First-principles data

tetragonal Ir3Ni (#123)
functional: PBEsol
Debye temperature (elastic): 439.7 K

triclinic V2Mo13 (#2)
functional: PBEsol
Debye temperature (elastic): 463.0 K

rhombohedral La3Au3As2PH3 (#146)
functional: vdW-DF2
Debye temperature (elastic): 232.6 K

monoclinic TaNbO5 (#8)
functional: PBEsol
Debye temperature (elastic): 286.2 K